Computed values

r2SCAN meta-GGA predicts that Sr3Au3Sn2 [Cmcm] has a heat of formation of -0.73 eV/atom. r²SCAN+U gives MgTi11O20 [Pm, no. 6] a heat of formation of -3.23 eV/atom. r2SCAN meta-GGA gives LiAcNbN3 [C2/c, no. 15] a heat of formation of -1.27 eV/atom. r²SCAN+rVV10 predicts that RbAg2HfBr8 [P-1, no. 2] has a heat of formation of -1.13 eV/atom. r2SCAN meta-GGA predicts that MnNiIrGa [I-4m2, no. 119] has a heat of formation of -0.47 eV/atom. r2SCAN meta-GGA gives Au6InSn [I4/mmm, no. 139] a heat of formation of -0.07 eV/atom. r2SCAN meta-GGA gives Ni7Pd [Fm-3m] a heat of formation of 0.04 eV/atom. r2SCAN meta-GGA gives Nb3VRu2 [Cmmm, no. 65] a heat of formation of -0.28 eV/atom. r2SCAN meta-GGA predicts that Fe5IrSi2 [P-4m2, no. 115] has a heat of formation of -0.30 eV/atom. r2SCAN meta-GGA predicts that Rh2PdGa2 [P4/mbm] has a heat of formation of -0.55 eV/atom. r2SCAN meta-GGA gives Y6Ir5Pd [Immm, no. 71] a heat of formation of -0.88 eV/atom. r2SCAN meta-GGA predicts that Ca6Ge2O [P21/c] has a heat of formation of -1.14 eV/atom. r2SCAN meta-GGA gives LaFeNiP2 [I-4m2, no. 119] a heat of formation of -1.01 eV/atom. r2SCAN meta-GGA gives AgCu2SiF8 [P-1, no. 2] a heat of formation of -2.25 eV/atom. r2SCAN meta-GGA gives BaSr4In [P4/mmm, no. 123] a heat of formation of -0.20 eV/atom. r²SCAN+U gives Na2Co(PO4)F [Pbcn, no. 60] a heat of formation of -2.41 eV/atom.